Calculated properties

At the MACE-MPA-0 (machine-learned potential) level, orthorhombic Ta₂AsP in Imm2 (+1.5% uniaxial strain along [010]) shows a lowest ω_opt(Γ) (< 0 if imaginary) of 103.1 cm⁻¹. According to GGA-PBE, cubic Al₃In in Pm3̄m has a lowest ω_opt(Γ) (< 0 if imaginary) of 78.46 cm⁻¹. At the PBE+D3 level, tetragonal PbSnO₂ in P4mm shows a lowest ω_opt(Γ) (< 0 if imaginary) of 94.72 cm⁻¹. At the GGA-PBEsol level, cubic Ni₇Pd in Fm3̄m shows a lowest ω_opt(Γ) (< 0 if imaginary) of 126.4 cm⁻¹. At the PET-MAD-S 1.6 (machine-learned potential) level, tetragonal HfZrN₂ in P4/mmm (+0.8% biaxial strain in the (001) plane) shows a lowest ω_opt(Γ) (< 0 if imaginary) of 146.2 cm⁻¹. At the GGA-PBE level, tetragonal Tl₆Sb₅Bi in P4̄m2 shows a lowest ω_opt(Γ) (< 0 if imaginary) of 12.78 cm⁻¹. According to PET-OMat-S (machine-learned potential), monoclinic Hf₄Si₃Ge in P2/m has a lowest ω_opt(Γ) (< 0 if imaginary) of -77.58 cm⁻¹. According to GGA-PBE, cubic ZrPtSi in F4̄3m (-1% biaxial strain in the (001) plane) has a lowest ω_opt(Γ) (< 0 if imaginary) of 208.0 cm⁻¹. According to GGA-PBEsol, Cd2SSe in R3m (-2% biaxial strain in the (0001) plane) has a lowest ω_opt(Γ) (< 0 if imaginary) of 34.22 cm⁻¹. At the MACE-MPA-0 (machine-learned potential) level, Ta4Co7Ge6 in Im-3m shows a lowest ω_opt(Γ) (< 0 if imaginary) of -31.42 cm⁻¹. At the r²SCAN level, monoclinic GeSi₃ in P2/m (-1.6% biaxial strain in the (100) plane) shows a lowest ω_opt(Γ) (< 0 if imaginary) of 87.32 cm⁻¹. At the r²SCAN level, cubic Na₃OCl in Pm3̄m (-2% biaxial strain in the (001) plane) shows a lowest ω_opt(Γ) (< 0 if imaginary) of 82.49 cm⁻¹, a mean high-frequency relative permittivity of 2.659, a polarization-averaged long-wavelength refractive index of 1.631 and a ne − no of 0.006. At the EAM (force field) level, tetragonal Fe₄CoPtNi₂ in P4/mmm (remark: doubtful: it relaxed to a cell whose proportions differ from the given one's by over 8%) shows a lowest ω_opt(Γ) (< 0 if imaginary) of 72.86 cm⁻¹. At the GFN1-xTB (tight binding) level, beta-Si3N4 in P63/m (-3% uniaxial strain along [1-100], other dimensions held) shows a lowest ω_opt(Γ) (< 0 if imaginary) of 132.3 cm⁻¹. At the PET-MAD-S 1.6 (machine-learned potential) level, trigonal Ge₃Si in P3m1 (-1% uniaxial strain along [0001]) shows a lowest ω_opt(Γ) (< 0 if imaginary) of 71.13 cm⁻¹. At the GGA-PBE level, AlZn in P-6m2 (remark: doubtful: the result may have an error that comes from the set-up or the analysis) shows a lowest ω_opt(Γ) (< 0 if imaginary) of 152.2 cm⁻¹.